Simulation summary

According to r²SCAN, Er2NiSn6(131) surface (Cmmm) (no spin) has a surface energy of 0.90 J/m2.